| Crystal | Theory | Remark | Closest Rh contact distance at the base of the step [Å] | AIM atomic charge at the step's foot [e] | Magnitude of the Hirshfeld-partitioned spin moment at the step foot [μB] |
|---|---|---|---|---|---|
| individual Ir adatom at the Rh(111) B-step with triangular microfacets | DFT-PBEsol | the adatom is metastable, as it's lower once it enters or rearranges the surface | 2.49 | -0.15 | 0.00 |